Computed values

| Formula | Symmetry | Functional | Remark | Highest phonon wavenumber at q = 0 (without LO–TO splitting) [1/cm] |
|---|---|---|---|---|
| ZrCuGe | #129 | PET-OMat-S (machine-learned potential) | without LO-TO splitting | 242 |
| CaAuZn2 | #63 | DFT-PBEsol | without LO-TO splitting | 213 |
| SrIrIn2Ga2 | #51 | PET-OMat-S (machine-learned potential) | without LO-TO splitting | 300 |
| MnCoCdSi | P4mm | MACE-MPA-0 (machine-learned potential) | without LO-TO splitting | 298 |
| TlTaF6 | Fm-3m | DFT-PBEsol | without LO-TO splitting | 678 |
| HfTaN | P4/nmm | DFT-PBEsol | without LO-TO splitting | 574 |
| Ir2BiO6 | #162 | DFT-PBEsol | not the ground state; without LO-TO splitting | 615 |
| CdZn3Se2Te2 | #160 | PET-OMat-S (machine-learned potential) | without LO-TO splitting | 211 |